First-principles data

According to BEEF-vdW, LaY2Fe8Ni (space group R3m) (remark: doubtful: it includes the strain energy of another functional's geometry) has a ΔE_mix vs. R-3m LaY2Ni9 and R-3m LaY2Fe9 of 5.480 meV atom⁻¹.